Calculated properties

According to rev-vdW-DF2, an adlayer of SiF on the Si-terminated (111) surface of CoSi2 (cell cross-section 1.12 nm^2) (remark: not checked against measurements; at best metastable in rev-vdW-DF2; lies above a mixture of thinner and denser layers in rev-vdW-DF2) has an average formation energy per adsorbate at a coverage of 12.6 nm⁻², relative to gas-phase HF, SiH4 and H2 of -1.21 eV.
At the rev-vdW-DF2 level, an overlayer of SiCl on the Si-terminated hexagonal MoSi2(10-11) surface (cell cross-section 1.07 nm^2) (remark: not checked against measurements; at best metastable in rev-vdW-DF2) shows an average formation energy per adsorbate at a coverage of 11.2 nm⁻², relative to gas-phase SiH4, HCl and H2 of -0.86 eV.